amorphous GaZnO_x (Ga/Zn = 1/1), Ga atom (bonded to 4 O; to 5 O without the defect; 2.09 Å from the defect) at an O vacancy (charge +2; the missing O was bonded to 2 Ga and 1 Zn; nearest metals Ga at 2.0 Å, Ga at 2.1 Å, Zn at 2.1 Å, Ga at 2.2 Å and Ga at 3.2 Å) by r2SCAN (remark: not checked against measurements; a learned potential made the glass; includes a lasting rearrangement of the glass; without the cell's charged background, about 0.2 eV higher per unit of positive charge; with the core hole its sign may differ) → initial-state chemical shift of the Ga 1s binding energy from its mean in the defect-free film 0.42 eV, initial-state Ga 1s core-level binding energy shift relative to the same atom in the defect-free structure 0.41 eV